Formula & System & Theory & Remark & Result \\
\hline
cubic SrTiO$_{3}$:Ce (Pm-3m) with Ce_Ti on 3.7% of Ti sites, 6.2×10²⁰ cm⁻³ & periodic array of neutral dopants, at the undoped r2SCAN lattice, no spin-orbit coupling & LAK on r2SCAN geometries & not checked against measurements; forms that distort the whole host were lower & shift of the valence band edge on doping (aligned at the host's cores) -0.027 eV; spectral weight kept by the valence band edge 99 %; share of the valence band edge on Ce 0.0 %; shift of the conduction band edge on doping (aligned at the host's cores) 0.027 eV; spectral weight kept by the conduction band edge 82 %; share of the conduction band edge on Ce 0.1 % \\
BAs (space group F-43m) doped with 5.7×10²⁰ cm⁻³ C occupying 1.56% of the As sublattice & periodic array of neutral dopants, at the undoped r2SCAN lattice, no spin-orbit coupling & r²SCAN & not checked against measurements & shift of the valence band edge on doping (aligned at the host's cores) 0.042 eV; spectral weight kept by the valence band edge 98 %; share of the valence band edge on C 1.1 %; shift of the conduction band edge on doping (aligned at the host's cores) 0.036 eV; spectral weight kept by the conduction band edge 99 %; share of the conduction band edge on C 0.1 % \\
Hf-doped GaN (P63mc, 6.25% of Ga sites substituted, 2.7×10²¹ cm⁻³) & periodic array of neutral dopants, at the undoped r2SCAN lattice, no spin-orbit coupling & TASK on r2SCAN geometries & not checked against measurements & shift of the valence band edge on doping (aligned at the host's cores) -0.126 eV; spectral weight kept by the valence band edge 82 %; share of the valence band edge on Hf 0.5 %; shift of the conduction band edge on doping (aligned at the host's cores) -0.119 eV; spectral weight kept by the conduction band edge 97 %; share of the conduction band edge on Hf 1.1 % \\
Zr-doped anatase TiO$_{2}$ (I41/amd) with 3.12% of the Ti sites substituted (9.1×10²⁰ cm⁻³) & periodic array of neutral dopants, at the undoped r2SCAN lattice, no spin-orbit coupling & LAK on r2SCAN geometries & not checked against measurements & shift of the valence band edge on doping (aligned at the host's cores) -0.012 eV; spectral weight kept by the valence band edge 99 %; share of the valence band edge on Zr 0.1 %; shift of the conduction band edge on doping (aligned at the host's cores) 0.019 eV; spectral weight kept by the conduction band edge 97 %; share of the conduction band edge on Zr 0.6 % \\
4H-SiC (P63mc) at a substitutional Ti doping level of 7.6×10²⁰/cm³ (1.56% of Si lattice sites) & periodic array of neutral dopants, site beside 4 C (quasi-cubic), at the undoped r2SCAN lattice, site symmetry 3m, no spin-orbit coupling & TASK on r2SCAN geometries & not checked against measurements; another form is close in energy, and other methods may prefer it & shift of the valence band edge on doping (aligned at the host's cores) -0.047 eV; spectral weight kept by the valence band edge 97 %; share of the valence band edge on Ti 0.8 %; shift of the conduction band edge on doping (aligned at the host's cores) -0.057 eV; spectral weight kept by the conduction band edge 84 %; share of the conduction band edge on Ti 15 % \\
α-Ga$_{2}$O$_{3}$ (R-3c) doped with Sb on 3.12% of the Ga sites (1.3×10²¹ cm⁻³) & periodic array of neutral dopants, at the undoped r2SCAN lattice, no spin-orbit coupling & LAK on r2SCAN geometries & not checked against measurements & shift of the valence band edge on doping (aligned at the host's cores) -0.016 eV; spectral weight kept by the valence band edge 95 %; share of the valence band edge on Sb 0.5 % \\
P6₃mc phase of InN with 2.78% of its indium atoms replaced by germanium (8.9×10²⁰ cm⁻³) & periodic array of neutral dopants, at the undoped r2SCAN lattice, no spin-orbit coupling & TASK on r2SCAN geometries & not checked against measurements & shift of the valence band edge on doping (aligned at the host's cores) -0.030 eV; spectral weight kept by the valence band edge 93 %; share of the valence band edge on Ge 0.1 %; shift of the conduction band edge on doping (aligned at the host's cores) -0.101 eV; spectral weight kept by the conduction band edge 98 %; share of the conduction band edge on Ge 1.6 % \\
MgZnO2 (Pmc21) with Zr on 6.25% of the Mg sites (1.3×10²¹ cm⁻³) & ordered alloy, periodic array of neutral dopants, at the undoped r2SCAN lattice, no spin-orbit coupling & r²SCAN & not checked against measurements & shift of the valence band edge on doping (aligned at the host's cores) -0.078 eV; spectral weight kept by the valence band edge 89 %; share of the valence band edge on Zr 0.1 %; shift of the conduction band edge on doping (aligned at the host's cores) -0.128 eV; spectral weight kept by the conduction band edge 98 %; share of the conduction band edge on Zr 1.6 % \\
InGaZnO4 (R3m) with B on 11.1% of the Zn sites (1.4×10²¹ cm⁻³) & crystal with Ga and Zn in separate layers, periodic array of neutral dopants, at the undoped r2SCAN lattice, site symmetry m, no spin-orbit coupling & LAK on r2SCAN geometries & not checked against measurements; another form is close in energy, and other methods may prefer it & shift of the valence band edge on doping (aligned at the host's cores) -0.098 eV; spectral weight kept by the valence band edge 68 %; share of the valence band edge on B 0.0 %; shift of the conduction band edge on doping (aligned at the host's cores) -0.085 eV; spectral weight kept by the conduction band edge 97 %; share of the conduction band edge on B 0.6 % \\
GaSb (space group F-43m) doped with 5.5×10²⁰ cm⁻³ Sc occupying 3.12% of the Ga sublattice & periodic array of neutral dopants, at the undoped r2SCAN+rVV10 lattice, no spin-orbit coupling & LAK on r2SCAN geometries & not checked against measurements & shift of the valence band edge on doping (aligned at the host's cores) -0.078 eV; spectral weight kept by the valence band edge 95 %; share of the valence band edge on Sc 4.3 %; shift of the conduction band edge on doping (aligned at the host's cores) 0.041 eV; spectral weight kept by the conduction band edge 89 %; share of the conduction band edge on Sc 0.0 % \\
diamond (Fd-3m) with Sb_C defects at a concentration of 1.4×10²¹ cm⁻³ (site fraction 0.781%) & periodic array of neutral dopants, at the undoped r2SCAN lattice, no spin-orbit coupling & HSE06 on r2SCAN geometries & not checked against measurements & shift of the valence band edge on doping (aligned at the host's cores) 0.070 eV; spectral weight kept by the valence band edge 93 %; share of the valence band edge on Sb 4.7 %; shift of the conduction band edge on doping (aligned at the host's cores) -0.158 eV; spectral weight kept by the conduction band edge 96 %; share of the conduction band edge on Sb 8.3 % \\
P6₃mc phase of ZnO with 1.39% of its zinc atoms replaced by lead (5.9×10²⁰ cm⁻³) & periodic array of neutral dopants, at the undoped r2SCAN lattice, no spin-orbit coupling & LAK on r2SCAN geometries & not checked against measurements & shift of the valence band edge on doping (aligned at the host's cores) 0.005 eV; spectral weight kept by the valence band edge 97 %; share of the valence band edge on Pb 0.0 % \\
diamond (Fd-3m) with Te_C defects at a concentration of 5.5×10²¹ cm⁻³ (site fraction 3.12%) & periodic array of neutral dopants, at the undoped r2SCAN lattice, site symmetry 3m, no spin-orbit coupling & HSE06 on r2SCAN geometries & not checked against measurements; another form is close in energy, and other methods may prefer it & shift of the valence band edge on doping (aligned at the host's cores) 0.143 eV; spectral weight kept by the valence band edge 83 %; share of the valence band edge on Te 11 % \\
Zn2SnO4 (P4122) with Mo on 6.25% of the Sn sites (7.7×10²⁰ cm⁻³) & periodic array of neutral dopants, at the undoped r2SCAN lattice, no spin-orbit coupling & r²SCAN & not checked against measurements & shift of the valence band edge on doping (aligned at the host's cores) -0.007 eV; spectral weight kept by the valence band edge 99 %; share of the valence band edge on Mo 0.2 %; spin splitting of the valence band edge (minority minus majority) 0.008 eV; shift of the conduction band edge on doping (aligned at the host's cores) 0.075 eV; spectral weight kept by the conduction band edge 97 % \\
InGaZnO$_{4}$ in the R3m structure with 25% Pb occupancy of the In positions (dopant density 3.1×10²¹ cm⁻³) & crystal with Ga and Zn in separate layers, periodic array of neutral dopants, at the undoped r2SCAN lattice, no spin-orbit coupling & r²SCAN & not checked against measurements; its carriers are neither clearly free nor bound & shift of the valence band edge on doping (aligned at the host's cores) 0.001 eV; spectral weight kept by the valence band edge 99 %; share of the valence band edge on Pb 0.1 % \\
heavily S-doped 4H-SiC (P6_3mc) with 6.25% substitution on the Si sublattice (3.0×10²¹ cm⁻³) & periodic array of neutral dopants, site beside 4 C (quasi-cubic), at the undoped r2SCAN lattice, site symmetry m, no spin-orbit coupling & LAK on r2SCAN geometries & not checked against measurements & shift of the valence band edge on doping (aligned at the host's cores) 0.036 eV; spectral weight kept by the valence band edge 84 %; share of the valence band edge on S 4.8 %; shift of the conduction band edge on doping (aligned at the host's cores) -0.067 eV; spectral weight kept by the conduction band edge 87 %; share of the conduction band edge on S 11 % \\